First-principles data

Compound & Symmetry & Method & Result \\
\hline
monoclinic Mn$_{8}$Si & P2$_{1}$/m & r2SCAN & largest local moment 3.76 μB; modulus of the electron spin polarization P(E$_{F}$) 28 % \\
trigonal Fe$_{3}$SbO$_{6}$ & P$\bar{3}$ & r2SCAN+U+rVV10 & ρ 4.53 g/cc; energy relative to competing phases 225 meV/atom \\
MgZrSnO4 & P21/c & r2SCAN+rVV10 & calculated energy band gap 2.55 eV \\
B35 FeGe & - & r2SCAN with spin-orbit coupling in second variation & r2SCAN m$_{orb}$ at the site with the largest local moment 0.045 μB \\